DFT results

Q: What does HSE06 hybrid DFT give for Sr2KAsBr2 in P-6m2, no. 187?
A: The computed lowest direct band-gap energy E_dir is 1.080 eV.

Q: What does PBE+rVV10L give for a two-dimensional (2D) nanosheet of TaMoSe4 (tantalum molybdenum selenide) (biaxial strain ε∥ = +2.4%)?
A: The workfunction is 5.50 eV.

Q: What does HSE03 give for Mn3GaP (manganese gallium phosphide) in Pm-3m, no. 221 (remark: not the ground state)?
A: The highest spin moment of any atom is 3.646 μ_B.

Task: estimate the PBE+D3(BJ) result for BiTaSe4 in P-6m2 (+0.75% biaxial strain in the (0001) plane).
Answer: lattice parameter a 3.583 angstrom, unit-cell parameter c 13.13 angstrom, density ρ 8.030 g/cm^3, average distance from each atom to its closest neighbor 2.755 angstrom, shortest bond length from Bi to its first coordination sphere 2.876 angstrom and longest Bi bond length in the first coordination shell 2.876 angstrom

Task: estimate the r2SCAN meta-GGA result for Li2HgV3O8 (lithium mercury vanadium oxide) in P-1, no. 2.
Answer: highest spin moment of any atom 1.870 μ_B

Q: What does GGA-PBE give for ZnTiNiO4 (zinc titanium nickel oxide) in Imma, no. 74?
A: The magnetization M is 0.29 μB per atom.

Q: What does GGA-PBE give for Ca2AuN (calcium gold nitride) in Fm-3m, no. 225 (at 7.5 GPa)?
A: The computed energy gap is 0.20 eV.

Task: estimate the vdW-DF-C09 result for AlMoN2 (aluminum molybdenum nitride) in P-3m1, no. 164.
Answer: formation energy per atom -1.12 eV per atom

Q: What does PET-OMAD-S (machine-learned potential) give for ZnInGe (zinc indium germanide) in F-43m, no. 216?
A: The lowest optical phonon frequency at Γ (imaginary shown as negative) is 83.43 cm-1.

Task: estimate the GGA-PBE result for IrAl intermetallic in Pm-3m, no. 221 (constrained to the NiAl lattice) (remark: doubtful).
Answer: near-Fermi-level density of states (DOS, window half-width ≈ 0.2 eV) 0.166 states/eV per atom and average Fermi velocity 5.895 10⁵ m/s

Q: What does MACE-MPA-0 (machine-learned potential) give for Al2InGaO6 (aluminum indium gallium oxide) in P-6m2, no. 187?
A: The cell volume per atom is 11.2 A^3/atom.

Q: What does vdW-DF give for Ti2Ta2NbCo5 intermetallic in P4/mmm, no. 123 (biaxially strained by +3% in the (110) plane, cell otherwise fixed)?
A: The near-Fermi-level density of states (DOS, window half-width ≈ 0.2 eV) is 1.367 states/eV per atom and the mean in-plane stress σ∥ (positive = tensile) is 10.29 GPa.

Q: What does GGA-PBEsol give for ZnNi2O4 (zinc nickel oxide) in Imma, no. 74 (-0.75% [100] uniaxial strain)?
A: The cell volume per atom is 9.7 A^3/atom.

Task: estimate the GGA-PBE result for GaBBi2 in P3m1 (-0.8% biaxial strain in the (0001) plane).
Answer: lattice parameter a 4.154 angstrom, unit-cell parameter c 7.135 angstrom, density ρ 7.764 g/cm^3, average distance from each atom to its closest neighbor 2.502 angstrom, shortest bond length from Ga to its first coordination sphere 2.683 angstrom and longest Ga bond length in the first coordination shell 2.781 angstrom

Q: What does TPSS give for YGaN2 in R-3m?
A: The elastic stiffness coefficient c44 is 57.10 GPa.

Task: estimate the SevenNet-l3i5 (machine-learned potential) result for SnTiSi2O8 in I-4m2.
Answer: G_VRH 81.55 GPa, VRH-averaged elastic modulus E 217.4 GPa, elastic stiffness coefficient c11 373.9 GPa, elastic stiffness coefficient c12 89.29 GPa, elastic stiffness coefficient c13 155.1 GPa and elastic stiffness coefficient c33 420.6 GPa